DFT results

With GGA-PBEsol, we obtain for Ba2Bi2O2Te2S (C2/m) a shear modulus (Hill average) of 22.64 GPa, a Young's modulus (Hill average) of 57.56 GPa, a highest zone-centre vibration of the computed cell of 492.1 cm⁻¹, an energy of mixing from Ba2Bi2O2S3 and Ba2Bi2O2Te3 in the C2/m structure of -16.29 meV/atom, a Poisson's ratio (Hill average) of 0.271 and a longitudinal speed of sound in a polycrystal of 3.253 km/s.
With HSE06, we obtain for CdHgSe2 (Cm, monoclinic) ((001)-plane biaxial strain: +0.75%) a calculated smallest direct gap of 0.636 eV.
With optPBE-vdW, we obtain for Ag2ScInBr6 (R3, rhombohedral) a lowest optical phonon at the zone centre (negative if imaginary) of 31.78 cm⁻¹.
With GGA-PBEsol, we obtain for Ba8Sb3As (Amm2, orthorhombic) a formation energy of -0.9 eV/atom.
Calculations on SrGa2B2O7 (R32, rhombohedral) with GGA-PBEsol yield a calculated band gap of 3.9 eV.
With vdW-DF2, we obtain for Na2MgSiTe4 (I-42m, tetragonal) a lowest optical phonon at the zone centre (negative if imaginary) of 64.19 cm⁻¹.
With LDA, we obtain for Si3GeO8 (P2, monoclinic) (remark: doubtful: it includes the strain energy of another functional's geometry) an energy of mixing from GeO2 and SiO2 in the Pbcn structure of 14.70 meV/atom.
Calculations on TiSi5C6 (P3m1, trigonal) with LDA yield a formation energy of -0.2 eV/atom.
Calculations on Mg2SeTe (R-3m) (+1% uniaxial strain along [1-100]) with HSE06 (remark: without LO-TO splitting) yield a highest zone-center phonon of 306 cm-1.
Calculations on Ca3MgO4 (Cmmm, orthorhombic) (uniaxially strained by -1.6% along [001]) with r2SCAN+D3(BJ) yield a volume of 12 Å³/atom.
With PBEsol+SOC, we obtain for Ba2CrTaO6 (Fm-3m) (remark: not the ground state) a largest spin moment on one atom of 2.682 μB and a largest orbital moment on one atom, in size of 0.049 μB.
Calculations on RbCsAg4P2 (I-4m2, tetragonal) with PET-OMat-S (machine-learned potential) yield a highest zone-centre vibration of the computed cell of 389.4 cm⁻¹.
With r²SCAN, we obtain for Nb2BP (P6_3/mmc, hexagonal) a formation energy of -0.9 eV/atom.
With r²SCAN, we obtain for W2MoSi (P4_2/mmc, tetragonal) (at the lattice parameters of V2MoSi) a density of states within about 0.2 eV of the Fermi level of 0.385 states/eV per atom.
With r²SCAN, we obtain for Ni5Al (Cmmm, orthorhombic) (uniaxially strained by -3% along [001]) a density of states within about 0.2 eV of the Fermi level of 0.765 states/eV per atom, a spin polarisation near the Fermi level of -51.93 %, a largest spin moment on one atom of 0.520 μB, an energy relative to the unstrained cell of 4.447 meV/atom and a uniaxial stress, positive in tension of -4.110 GPa.
Calculations on VPdAl2 (P4/mmm, tetragonal) with WC yield a density of states within about 0.2 eV of the Fermi level of 0.691 states/eV per atom and a mean Fermi velocity of 3.233 10⁵ m/s.